{"formula": "AlInPAs", "sg": "Pmm2", "case": "(001) in-plane biaxial strain of -1.5%", "xc": "PW91", "E_strain [meV atom⁻¹]": 3.662, "mean in-plane stress σ∥ (positive = tensile) [GPa]": -1.521}
{"formula": "LiAsF6", "sg": "R-3", "case": "+1.6% biaxial strain in the (0001) plane, other dimensions held", "xc": "r2SCAN", "remark": "doubtful: the pseudopotential, basis or grid may have caused an error", "E_strain [meV atom⁻¹]": -0.368, "mean in-plane stress σ∥ (positive = tensile) [GPa]": 0.676}
{"formula": "LuYO3", "sg": "R32", "case": "(11-20) in-plane biaxial strain of -1%", "xc": "SevenNet-0 (machine-learned potential)", "E_strain [meV atom⁻¹]": 1.994, "mean in-plane stress σ∥ (positive = tensile) [GPa]": -2.233}
{"formula": "BiYTe3", "sg": "R3m", "case": "+1.6% equibiaxial strain in (0001), other strain components zero", "xc": "MACE-MPA-0+D3(BJ) (machine-learned potential)", "E_strain [meV atom⁻¹]": 4.122, "mean in-plane stress σ∥ (positive = tensile) [GPa]": 1.209}